Ta-Pd-In compound TaPd<sub>2</sub>In (P4/mmm) | DFT-PBEsol | enthalpy of formation -0.31 eV per atom
La<sub>8</sub>AsP<sub>3</sub>Sb<sub>4</sub> (I4/mmm) | DFT-r2SCAN | enthalpy of formation -1.60 eV per atom